{"formula": "Bi7AsS12", "sg": "Pm, No. 6", "xc": "HSE06+D3(BJ)", "calculated band gap [eV]": 1.8}
{"formula": "MgB2S4", "sg": "I4/m, No. 87", "xc": "B3LYP+SOC", "calculated band gap [eV]": 3.6}
{"formula": "Mg2Sn2Se3Te", "sg": "Cm", "xc": "HSE", "calculated band gap [eV]": 0.7}
{"formula": "YMgLaAg", "sg": "F-43m", "xc": "r2SCAN+rVV10", "calculated band gap [eV]": 0.0}